Calculated properties

| formula | space group | case | method | result |
|---|---|---|---|---|
| La1 Pt5 | P6/mmm, hexagonal | neutral point defect Vac$_{\mathrm{Pt}}$ | r²SCAN with the RPA's correction | RPA-corrected platinum vacancy formation energy 1.25 eV |
| Ge1 Ni2 Zr1 | P6$_{3}$/mmc, hexagonal | - | r2SCAN | G-modulus 85 GPa; E-modulus 220 GPa |